1. second intermediate in the aqueous cleavage of the Ge-Ge bond of GeH(OH)2-GeH3 (a cluster model of germanium) by HF with H3O⁺, 3 further explicit waters, etchant at 1 mol/L, its parts already together, associative path; at this point: with the bond broken and a new group on the center: B3LYP-D4/C-PCM Ge-Ge distance (bond to the leaving group) 4.272 Å, Ge-F distance (new bond) 1.782 Å, angle between the new bond and the bond to the leaving group 139 degrees
2. intermediate in the aqueous oxidation of the Ge-Ge bond of Ge(OH)F2-GeH3 (a cluster model of germanium) by HO2⁻, 3 further explicit waters, etchant at 1 mol/L, multistep oxidation; at this point: with the bond broken and nothing in its place: B3LYP-D4/C-PCM Ge-Ge distance (bond to the leaving group) 5.669 Å
3. second transition state in the aqueous cleavage of the Ge-Ge bond of Ge(OH)2-Ge on an edge of a ten-atom cage cut from germanium and capped with H, as on a (100) face (a cluster model of germanium) by water, 3 further explicit waters, in pure water, direct path with no adduct; at this point: H transfer: B3LYP-D4/C-PCM Ge-Ge distance (bond to the leaving group) 4.104 Å, magnitude of the imaginary frequency 1027 cm-1
4. second transition state in the aqueous cleavage of the Ge-Ge bond of GeH(OH)2-GeH3 (a cluster model of germanium) by water (helped by H3PO4), 3 further explicit waters, etchant at 1 mol/L, direct path with no adduct; at this point: 2 H transfers: B3LYP-D4/C-PCM Ge-Ge distance (bond to the leaving group) 4.302 Å, magnitude of the imaginary frequency 318 cm-1
5. the third transition state in the aqueous cleavage of the Ge-Ge bond of GeH2(GeH3)-GeH3 (a cluster model of germanium) by OH⁻, no further explicit waters, etchant at 1 mol/L, associative path; at this point: H transfer: B3LYP-D4/C-PCM Ge-Ge distance (bond to the leaving group) 4.156 Å, magnitude of the imaginary frequency 1137 cm-1
6. second transition state in the aqueous oxidation of the Ge-Ge bond of Ge(OGeH3)(GeH3)2-GeH3 (a cluster model of germanium under its native oxide) by HO2⁻, 3 further explicit waters, etchant at 1 mol/L, multistep oxidation; at this point: Ge-O forms, Ge-Ge breaks and O-O breaks: B3LYP-D4/C-PCM Ge-Ge distance (bond to the leaving group) 2.660 Å, magnitude of the imaginary frequency 499 cm-1
7. second intermediate in the aqueous cleavage of the Ge-Ge bond of GeH(OH)2-GeH3 (a cluster model of germanium) by OH⁻ with N(CH3)4⁺, 3 further explicit waters, etchant at 1 mol/L, its parts already together, associative path; at this point: with the bond broken and a new group on the center: B3LYP-D4/C-PCM Ge-Ge distance (bond to the leaving group) 4.113 Å
8. transition state in the aqueous oxidation of the Ge-Ge bond of GeH3-GeH3 (a cluster model of germanium) by H2O2 with HCl, 3 further explicit waters, etchant at 1 mol/L, its parts already together, one-step oxidation; at this point: 2 Ge-O bonds form, Ge-Ge breaks, O-O breaks and H transfer: B3LYP-D4/C-PCM Ge-Ge distance (bond to the leaving group) 2.591 Å, magnitude of the imaginary frequency 583 cm-1, Ge-O distance (forming bond) 2.449 Å, angle between the forming bond and the bond to the leaving group 58 degrees
9. first transition state in the aqueous cleavage of the Ge-Ge bond of Ge(OGeH3)(GeH3)2-GeH3 (a cluster model of germanium under its native oxide) by water, 3 further explicit waters, in pure water, associative path; at this point: Ge-O forms and H transfer: B3LYP-D4/C-PCM Ge-Ge distance (bond to the leaving group) 2.592 Å, magnitude of the imaginary frequency 447 cm-1, Ge-O distance (forming bond) 1.973 Å, angle between the forming bond and the bond to the leaving group 87 degrees
10. third transition state in the aqueous cleavage of the Ge-Ge bond of Ge(OGeH3)2(GeH3)-GeH3 (a cluster model of germanium under its native oxide) by HF, 3 further explicit waters, etchant at 1 mol/L, associative path; at this point: H transfer: B3LYP-D4/C-PCM Ge-Ge distance (bond to the leaving group) 4.975 Å, magnitude of the imaginary frequency 795 cm-1
11. intermediate in the aqueous cleavage of the Ge-Ge bond of GeH2(GeH3)-GeH3 (a cluster model of germanium) by OH⁻, 2 further explicit waters, etchant at 1 mol/L, direct path with no adduct; at this point: with the bond broken and a new group on the center: B3LYP-D4/C-PCM Ge-Ge distance (bond to the leaving group) 4.123 Å, Ge-O distance (new bond) 1.839 Å, angle between the new bond and the bond to the leaving group 55 degrees